Within ωB97M-V/SMD//B3LYP-D4 with no outer waters, [CuF<sub>3</sub>]²⁻ dissolved in water (distorted T-shaped, singlet) is found to have a lowest Cu–F Wiberg bond index of 0.07 and a maximum Cu–F Wiberg bond index of 0.20.